Computed values

compound  symmetry  case  theory  calculated VBM–CBM gap [eV]
SrMgAu2Ga2  P-3m1  -  OFR2  0.00
CuScSrSSe₂(110) surface  Cmcm  7.5 Å film  r2SCAN  1.61
TaNbW6  Imm2  (010) surface, 4.5 Å film  HSE06  0.00
W4Mo4Cr  Fmmm  (010) surface, 18.7 Å film  r2SCAN  0.00
NiNb2S4Se2  C2/m  sheet, 1 layer  HSE03  0.00
Al₂Pd₅Mg  Fmmm  -  AM05  0.00
LaAu2ZnGa2  P-3m1  (11-20) surface, 8.7 Å film  HSE06  0.00
IrFeV₃Ta₃  R3  -  HSE06  0.00